Computed values

## ZnInGaO4 (R3m), Mn on Zn's site, ordered model, charge +3, 2 unpaired electrons, no free-carrier scattering, 1e20 defects/cm³, averaged over directions
PBEsol (partly with r²SCAN force constants) + T-matrix and Boltzmann transport results
remark: the same calculation in r2SCAN missed its lab check on dopants that give free carriers; leaves out scattering by the defect's spin or reorientation; the real, disordered material conducts heat much less well
lattice thermal conductivity at 300 K with defect scattering from the mass difference only: 22.6 W/m-K

## amorphous Ga-Zn-O with Ga:Zn = 1:1, O atom (bonded to 1 Ga and 3 Zn at 1.82 to 2.06 Å), defect-free, quenched sample 8
HSE06 on r²SCAN geometries results
remark: such values missed their lab check; a learned potential made the glass
electric quadrupole coupling constant C_Q of the O-17 nucleus: -3.36 MHz

## Re (rhenium) (P63/mmc, No. 194), free-standing 2.23 nm thick (0001) film, 10 atomic layers
PBEsol + non-self-consistent spin-orbit coupling on rescaled r²SCAN geometries results
N(EF): 0.669 states/(eV atom)

## ordered In0.5Al0.5P (P-4m2, No. 115), substitutional Ir impurity at the Al site (Ir_Al)
HSE06 hybrid DFT results
d_min(Ir–P), q = -1: 2.31 Å
Ir displacement from the ideal lattice site, charge state -1: 0.20 Å
d_min(Ir–P), q = -2: 2.31 Å
Ir displacement from the ideal lattice site, charge state -2: 0.22 Å

## hexagonal lanthanum oxide, substitutional Al impurity at the La site complexed with a substitutional Ge impurity at the La site (Al_La–Ge_La), charge 0, spin 1/2, about C1 symmetry, nucleus: O with 1 Ge at 1.83 Å, 1 Al at 1.86 Å and 2 La at 2.63 to 2.64 Å, 1.83 Å from the atom with the most spin
r²SCAN on HSE06 geometries results
remark: this charge is never the stable one; in a test radical the isotropic part was over 25% off the all-electron value
Fermi contact hyperfine coupling a_iso of ¹⁷O: -62.5 MHz
electron–nuclear dipolar coupling constant T for ¹⁷O (A∥ = A_iso + 2T): -13.0 MHz

## CH3I(ads) → CH3(ads) + I(ads) on Al/Cu-terminated θ-CuAl2(101)
RPBE//rev-vdW-DF2 results
barrier height from the adsorbed reactant to the transition state: 0.86 eV
Ea,app (from the gas-phase reactant): 0.90 eV

## reactant complex of the gas-phase ligand exchange RhCl3 + Si(CH3)3(N(CH3)2) → Rh(N(CH3)2)Cl2 + SiCl(CH3)3, singlet
ωB97X-D3(BJ) results
bond length d_Rh–C of the additional bond between the two reacting species: 2.54 Å
Mayer bond index of the additional Rh–C bond joining the two reactants: 0.22
bond length d_Rh–H of the additional bond between the two reacting species: 2.03 Å
Mayer bond index of the additional Rh–H bond joining the two reactants: 0.14
overall charge on the first reactant's atoms by Hirshfeld (stockholder) partitioning: -0.41 e

## cubic diamond (carbon), substitutional Sn dopant complexed with interstitial H (Sn_C–H_i), charge +1, nearly C3v symmetry, local vibrational mode: the 2nd highest of 2, a bend or wag of H across its bond to C, 2-fold degenerate
r2SCAN meta-GGA results
squared amplitude of the normalised mass-weighted eigenvector on a nearby C atom (5th largest value among 5 such atoms): 0.04

## bond scission of adsorbed CH3C(CH3)NCCH3 that gives CH3C(CH3)N* and CH3C* on the Al-terminated (10-11) surface of Ni2Al3
optB88-vdW//rev-vdW-DF2 results
remark: not checked against measurements
ΔE_rxn (species adsorbed separately): -1.50 eV

## lone Ni ad-atom on Pd(100)
DFT (PBEsol) results
nearest Pd neighbor distance at the minimum-energy binding site: 2.42 Å
height above the topmost atom of the clean surface at the most stable adsorption site: 1.40 Å
Bader charge in the most favourable adsorption site: 0.26 e
magnitude of the Hirshfeld atomic spin population N↑ − N↓ of the adatom at the minimum-energy site: 1.07 μ_B

## Mg/Sn co-substituted GaN in the layered hexagonal phase, kept flat, with cation-site fractions of 25% and 25%, respectively, stress-free, one quasi-random Ga24Mg12Sn12N48 cell
HSE06 on r²SCAN+rVV10 geometries results
remark: not checked against measurements
valence-band-edge shift from the wurtzite phase, referenced to the anions: 0.36 eV
conduction-band offset relative to the wurtzite phase, aligned at the anions: 0.13 eV

## 0.25 ML O(hcp)/Ru(0001)-(2×2), C atom (bonded to 3 H and O; one of 3 alike) of intact adsorbed Si(nPr)(OMe)3, coverage 0.57 per nm²
RPBE ΔSCF on r²SCAN+rVV10 geometries results
remark: its lab check passed, but had no case like this
C 1s binding energy (referenced to the Fermi level, calibrated to one measured line): 286.22 eV

## GaN (gallium nitride), substitutional Ca impurity at the Ga site complexed with a substitutional Si impurity at the Ga site (Ca_Ga–Si_Ga), charge +1, spin 1/2, about C1 symmetry
HSE06 hybrid DFT results
summed spin population Σρ(Ca): 0.04 electrons
summed spin population Σρ(Ga): -0.02 electrons
summed spin population Σρ(N): 0.98 electrons
summed spin population Σρ(Si): 0.00 electrons

## Zn at the Cu(001)/TiN(001) coincidence interface, one solute atom per 0.83 nm², matched at 13:9 surface cells, rotated by 33.7°, TiN strained by 1.5% and 1.5%
RPBE results
remark: the same calculation in r2SCAN missed its lab check; an idealized interface, with no sites tried inside the TiN
free-surface minus interface segregation energy per solute atom (Rice-Wang, negative = embrittling), with the solute on the TiN fracture surface: 1.11 eV

## perovskite-phase BaTiO3, (001) film at 0% biaxial strain, space group R3m, pseudocubic axes a ≤ b
r²SCAN+rVV10 results
remark: this method missed its lab check; the cell is polar, so this may be a frozen ferroelectric's response; r2SCAN+rVV10 missed a lab check of how strain shifts anatase's soft mode
fraction of the a-axis ionic permittivity due to the soft mode: 0.23
fraction of the b-axis ionic permittivity due to the soft mode: 0.23

## RuO2 (ruthenium dioxide) (P42/mnm, No. 136), rutile-type structure, in shear on (001) along [010], other stresses relaxed
r2SCAN meta-GGA results
minimum eigenvalue of the acoustic tensor at 31.5% shear strain: 26.9 GPa

## HCOOH(ads) → COOH(ads) + H(ads) on Mo(321) at a F precoverage of 10.8 nm⁻², 1.11 nm² cell
harmonic transition-state theory on RPBE//rev-vdW-DF2 results
remark: the reactant is unbound in this method, so this means little
lg(k_fwd/s⁻¹) at 200 °C: 3.6
lg(k_fwd/s⁻¹) at 300 °C: 5.1
lg(k_fwd/s⁻¹) at 400 °C: 6.1

## Al2O3 (amorphous, clean surface), etch step *OH + *OH → *O + H2O(g) (H2O forming from OH and a neighbouring OH; once the site has reacted with 2 HF), at a site with one O that starts bonded to H at 0.97, Al at 1.86 and Al at 1.87 Å, whose 0.97 Å bond breaks, 1.11 nm² cell
HSE06-D3(BJ)//r²SCAN+rVV10 results
remark: not checked against measurements; a higher saddle may lie on the way; includes a rearrangement after desorption; one patch of a glass that a learned potential made; the initial surface may have a lower form
overall activation barrier including desorption (largest uphill energy difference from any state to a later one): 1.67 eV

## F-terminated m-ZrO2(-111) (18.0 F nm⁻²), ligand transfer F* + SiCl4 → Cl* + SiFCl3, which hands Cl to a top Zr atom (originally bonded to 5 F and 3 O; already with 2 Cl in place of as many F), 1.33 nm² cell
r²SCAN+rVV10 results
remark: the starting surface has a lower form; the surface is metastable, as it has a lower form
length of the Cl–Zr bond formed in the reaction, in the product geometry: 2.61 Å

## α-quartz silica, substitutional Ga impurity at the Si site complexed with interstitial K (Ga_Si–K_i), in its lowest form at each charge
DD-r²SCAN results
remark: depends on the cell's size; not checked against measurements
pressure coefficient of the (+1/0) transition level relative to the valence band maximum: 27 meV/GPa
pressure coefficient of EC − ε(+1/0): 102 meV/GPa

## gaseous IrCl2Br2, name: dibromodichloroiridium
binary-encounter-Bethe (BEB) theory on G0W0 levels//ωB97X-D3(BJ) results
remark: not checked against measurements; a ground state's spin is unsure
total electron ionization (EI) cross-section maximum: 21.3 Å²
energy of the electron-impact ionisation cross-section maximum: 66 eV

## AlN (P63mc) with Te on 6.25% of the N sites (3.0×10²¹ cm⁻³), periodic array of neutral dopants, at the undoped r2SCAN lattice, no spin-orbit coupling
r2SCAN meta-GGA results
remark: not checked against measurements; the structure may be peculiar to so small a cell
ΔE on doping, lowest split VBM level (majority spin): -0.909 eV
spectral weight of the lowest level of the split valence band edge (majority spin): 33 %
change in energy with doping of the next-to-lowest level split from the top of the valence band, for majority spin: 0.447 eV
majority-spin spectral weight of the second-lowest VBM sublevel: 58 %

## Pd2Si (palladium silicide) (P-62m, No. 189), dissolved In, rich limits set by the pure elements or spontaneous vacancies, ignoring other compounds
PBEsol on r²SCAN geometries results
remark: the same calculation in r2SCAN missed its lab check; this route is in doubt
Pd-rich equilibrium activation enthalpy of diffusion via V_Pd, with its most stable site as the zero of energy: 5.59 eV
equilibrium Ea for Pd-vacancy-assisted diffusion from the ground-state site, Si-rich: 1.75 eV

## Ge (germanium), substitutional Cr dopant (Cr_Ge), at the measured lattice, charge -1, spin 3/2, about C3v symmetry, nucleus: Ge with 4 Ge at 2.43 to 2.45 Å, 6.12 Å from the atom with the most spin, mean of 3 alike
HSE06 hybrid DFT results
remark: may be spin-contaminated; sensitive to the k-mesh; the isotropic part lacks core polarization
germanium-73 hyperfine tensor eigenvalue closest to zero: -2.51 MHz
principal HFCC A(⁷³Ge), intermediate in magnitude: -2.55 MHz
principal ⁷³Ge HFCC of greatest magnitude: -2.66 MHz

## wurtzite AlN (P63mc), Ga on Al's site next to Hf on Al's site, in its lowest form at each charge
DD-r²SCAN results
remark: not checked against measurements
relaxation volume in charge state 0: 11.4 Å^3
slope of the defect formation energy versus biaxial strain in the (001) plane (tensile positive) for charge state 0: -245 meV/%
rate of change of the formation energy with uniaxial-stress tensile strain along [100], q = 0, lowest value over orientations: -92 meV/%
highest slope of formation energy vs. tensile strain among defect orientations, uniaxial stress along [100], charge 0: -78 meV/%

## sinoite (disilicon dinitride oxide), substitutional C impurity at the N site complexed with an O-on-N antisite defect (C_N–O_N), charge +1, spin 1/2, about C1 symmetry, nucleus: O with 3 Si at 1.76 to 1.80 Å, part of the defect, 2.8 Å from the atom with the most spin
PBEsol on HSE06 geometries results
Fermi contact hyperfine coupling a_iso of ¹⁷O: 1.56 MHz
electron–nuclear dipolar coupling constant T for ¹⁷O (A∥ = A_iso + 2T): 0.15 MHz
electric quadrupole interaction constant eQV_zz/h of O-17: 6.10 MHz
net unpaired spin inside the atomic Voronoi polyhedron: 0.000 electrons

## reaction Ni(CH2CHCH2)(Cp)* → Ni(Cp)* + CH2CHCH2* on Ni-terminated δ-Ni2Si(100) (axes b < a < c) precovered with 7.6 H per nm², 1.05 nm² cell
harmonic transition-state theory on optB88-vdW//rev-vdW-DF2 results
remark: the same calculation in rev-vdW-DF2 missed its lab check on clean surfaces' barriers; the layer rearranges into a higher form than its reference, and a lower one may exist; close to its periodic image, so may depend on the cell's size; a lower path may have been missed; only an estimate, as no saddle converged; may be too fast, as any rise to the separated fragments isn't counted
log10 of the probability of reaction per impinging gas molecule at 300 °C, provided the layer does not block it: 0.0

## Cl2 adsorbed on hydroxylated β-Ga2O3(010), with 5.8 terminal OH and 5.8 bridging OH per nm², coverage 0.73 per nm², intact
HSE06-D3//r²SCAN+rVV10 results
remark: not checked against measurements
energy of adsorption, negative when adsorption is favorable: -0.34 eV

## the reaction Al(CH3)3* → Al(CH3)2* + CH3* on Al/Ni-terminated NiAl(110) precovered with 22.4 Ni per nm², 0.94 nm² cell
rev-vdW-DF2 results
remark: this method puts whole depositions too far uphill; the surface itself rearranges; the program warned about an electronic state; the layer rearranges into a higher form than its reference, and a lower one may exist; an adsorbed state may be short-lived; the layer rearranges into a lower form than its reference
ΔE_rxn (species adsorbed separately): -0.20 eV

## sodium-doped ZnSe (F-43m) with a dopant concentration of 6.9×10²⁰ atoms/cm³ (3.12% of the zinc replaced), periodic array of neutral dopants, at the undoped r2SCAN lattice
r2SCAN meta-GGA results
remark: not checked against measurements
average linear lattice strain if the cell were allowed to relax: 0.289 %
lattice strain Δa/a0 normalised by the number of dopant atoms per unit volume: 4.20 Å^3
calculated strain-induced band-gap shift (dopant lattice strain only): -0.037 eV

## rhombohedral yttrium oxyfluoride (R-3m, No. 166), substitutional Se impurity at the O site (Se_O)
HSE06 hybrid DFT results
remark: a charge may not be stable; the carriers may be the host's own; the host's gap may be too narrow
acceptor level (0/-) above Ev: 5.96 eV
acceptor level (0/-) below Ec: 0.68 eV
double acceptor level (-/2-) above Ev: 6.13 eV
double acceptor level (-/2-) below Ec: 0.51 eV
triple acceptor level (2-/3-) above Ev: 6.43 eV
triple acceptor level (2-/3-) below Ec: 0.21 eV

## Si DB backed by three Si atoms near the Si(001)/HfO2 interface, 0.7 Å into the Si from interface 2, the lower (001) face of Si against HfO2, total charge 0, reaction: Si• + H2S → Si-SH + H
LC-ωPBE results
remark: one path at one site in one model; the released atom ends up bonded, not free; not checked against measurements
final-state energy, EFS, with the bare neutral dangling bond and H2S in the gas phase as the energy zero: -0.21 eV